DFT (r2SCAN) gives hexagonal B4 Ca1 Nb1 (P6/mmm) a density of electronic states g(E) within roughly 0.4 eV on either side of the Fermi level of 0.274 states/eV per atom.
HSEsol gives rhombohedral Co2 Ge3 Pt1 Ti3 (R32) a density of electronic states g(E) within roughly 0.4 eV on either side of the Fermi level of 0.299 states/eV per atom, a spin polarization near E_F of -10.18 %, a maximum spin magnetic moment on a single atom of 1.342 μ_B and an energy of mixing ΔE_mix (reference states: TiPtGe and TiCoGe, both in space group P-6m2) of -34.36 meV/atom.
DFT-PBEsol gives orthorhombic Cu3 Nb1 Ru3 Ta2 Ti3 (Cmm2) a density of electronic states g(E) within roughly 0.4 eV on either side of the Fermi level of 0.698 states/eV per atom, a G_Hill of 70.93 GPa, a polycrystalline Young's modulus (Hill) of 190.9 GPa, a Poisson's ratio ν_H in the Hill approximation of 0.346, a longitudinal wave speed c_L in a polycrystal of 5.381 km/s and an isotropic aggregate V_S of 2.612 km/s.
OFR2 predicts that cubic Pd1 Si2 (Fm-3m) has a density of electronic states g(E) within roughly 0.4 eV on either side of the Fermi level of 0.291 states/eV per atom.
BEEF-vdW predicts that rhombohedral B12 C1 Si1 (R3m) has a density of electronic states g(E) within roughly 0.4 eV on either side of the Fermi level of 0.207 states/eV per atom and a maximum zone-centre vibrational frequency of the computational cell of 1079 cm^-1.
DFT (LDA) gives monoclinic In3 N2 (C2/m) a density of electronic states g(E) within roughly 0.4 eV on either side of the Fermi level of 0.134 states/eV per atom.
DFT-PBEsol gives cubic Bi1 Co4 Mn4 Sb3 (P-43m) a density of electronic states g(E) within roughly 0.4 eV on either side of the Fermi level of 0.675 states/eV per atom, a spin polarization near E_F of 69.10 %, a G_Hill of 57.78 GPa, a polycrystalline Young's modulus (Hill) of 151.4 GPa, an elastic tensor component C11 of 214.4 GPa and an elastic tensor component C12 of 92.44 GPa.
DFT-PBEsol gives Cu3Sn (Immm) a density of electronic states g(E) within roughly 0.4 eV on either side of the Fermi level of 0.254 states/eV per atom.
rVV10 gives monoclinic Hf2 Pt1 Se8 Sn1 (P2/m) a density of electronic states g(E) within roughly 0.4 eV on either side of the Fermi level of 0.284 states/eV per atom, a G_Hill of 17.37 GPa, a polycrystalline Young's modulus (Hill) of 45.13 GPa and a Poisson's ratio ν_H in the Hill approximation of 0.299.
DFT (r2SCAN) predicts that cubic Al8 Pd3 Pt1 (Pm-3m) (remark: doubtful) has a density of electronic states g(E) within roughly 0.4 eV on either side of the Fermi level of 0.318 states/eV per atom.
DFT-PBEsol gives tetragonal Ba3 Cu2 O4 Se2 Sr1 (I4mm) a density of electronic states g(E) within roughly 0.4 eV on either side of the Fermi level of 0.376 states/eV per atom, a G_Hill of 37.27 GPa, a polycrystalline Young's modulus (Hill) of 94.61 GPa, a maximum zone-centre vibrational frequency of the computational cell of 466.9 cm^-1, an energy of mixing ΔE_mix (reference states: Ba2CuO2Se and Sr2CuO2Se, both in space group P4/mmm) of 4.386 meV/atom and a Poisson's ratio ν_H in the Hill approximation of 0.269.
DFT (LDA) predicts that monoclinic Mo1 Ta10 W1 (C2/m) (+1.5% (001) biaxial strain) has a density of electronic states g(E) within roughly 0.4 eV on either side of the Fermi level of 1.157 states/eV per atom.